| formula | space group | system | theory | remark | result |
|---|---|---|---|---|---|
| orthorhombic lanthanum gold sulfide LaAuS2 | Pnnm, orthorhombic | - | PET-OMat-S (machine-learned potential) | - | shear modulus (Hill average) 16.41 GPa; Young's modulus (Hill average) 44.13 GPa; Poisson's ratio (Hill average) 0.344; longitudinal speed of sound in a polycrystal 3.291 km/s; transverse speed of sound in a polycrystal 1.603 km/s; elastic Debye temperature 181.0 K |
| monoclinic palladium nickel telluride PdNiTe4 | P2/m, monoclinic | [001]–[010] shear strain: +2.25% | r2SCAN+D3(BJ) | without LO-TO splitting | highest zone-center phonon 219 cm-1 |
| cubic MgScCu4 intermetallic | F-43m, cubic | -2% axial strain in the [111] direction | r2SCAN | - | density of states within about 0.2 eV of the Fermi level 0.490 states/eV per atom; energy relative to the unstrained cell 3.480 meV/atom; uniaxial stress, positive in tension -3.833 GPa |
| triclinic gallium scandium aluminum nitride GaScAl3N5 | P1, triclinic | - | PET-MAD-S 1.6 (machine-learned potential) | - | bulk modulus 186 GPa |
| orthorhombic BiSbO3 | Pna2_1, orthorhombic | +1.5% axial strain in the [100] direction | PBE0-1/3 | - | calculated smallest direct gap 4.667 eV |
| orthorhombic HfSc3Co2 intermetallic | Fmm2, orthorhombic | - | PBEsol+DMFT | - | largest lasting moment of a d shell in the paramagnet 0.079 μB; largest instantaneous moment of a d shell 1.412 μB; mass enhancement of the quasiparticles 1.051 |
| tetragonal rubidium sodium selenide RbNaSe | P4/nmm, tetragonal | - | PBEsol | - | elastic Debye temperature 192.5 K |
| monoclinic Cu2CdSnSSe3 | Cm, monoclinic | - | HISS | - | volume 23.6 Å³/atom |
| orthorhombic barium gallium silicide BaGaSi | Pmmm, orthorhombic | - | HSE12+SOC | - | volume 26.7 Å³/atom |
| monoclinic Cd3In2GaP3Se3 | Cm, monoclinic | (010)-plane biaxial strain: -0.8% | r2SCAN | without LO-TO splitting | highest zone-center phonon 349 cm-1 |
| orthorhombic cobalt hafnium niobium silicide Co4HfNbSi4 | Cmmm, orthorhombic | - | r2SCAN+rVV10 | - | calculated band gap 0.00 eV |
| hexagonal ZrWIr6 intermetallic | P-6m2, hexagonal | - | HSE06 | without LO-TO splitting | highest zone-center phonon 247 cm-1 |
| monoclinic calcium scandate | P2_1/m, monoclinic | - | MACE-MPA-0 (machine-learned potential) | - | shear modulus (Hill average) 38.87 GPa; Young's modulus (Hill average) 104.9 GPa; Poisson's ratio (Hill average) 0.349; longitudinal speed of sound in a polycrystal 6.991 km/s; transverse speed of sound in a polycrystal 3.365 km/s; elastic Debye temperature 474.1 K |
| orthorhombic Ga4NP2As | Pmm2, orthorhombic | - | PBEsol | - | volume 18.2 Å³/atom |
| orthorhombic strontium lutetium oxide | Cmcm, orthorhombic | - | PBEsol | without LO-TO splitting | highest zone-center phonon 610 cm-1 |
| AuAlSSe | Pm | - | r2SCAN+D3(BJ) | - | formation energy -0.45 eV/atom |